baddeleyite-type HfO2, interstitial C (C_i), spin state with total moment 0 μB for defect charge 0 and 1 μB for defect charge -1, metastable form of the defect at charge 0 / DD-r2SCAN + one-dimensional multiphonon theory with HSE06 coupling (remark: a lower electronic state was found; one charge is never the lowest (negative U); depends on where the coupling is taken; such values missed their lab check badly, and real capture can be far faster) / electron capture cross-section σ_n at 300 K via direct multiphonon emission, defect charge q = 0 before capture: 1.1e-16 cm²